DFT results

At the rev-vdW-DF2 level, the CH3CH(CH3)NC(CH3)(O)NCH(CH3)CH3* fragmentation step giving CH3CH(CH3)NC(CH3)O* + CH3CH(CH3)N* on an Cu(111) slab shows a length of the breaking N-C bond in the transition state of 1.91 Å, a modulus of the imaginary harmonic frequency of the transition structure on a rigid slab of 363 cm-1, a net charge on the adsorbate at the saddle point (Bader partitioning) of -1.21 e and a zero-point energy contribution to the forward activation barrier of -0.03 eV.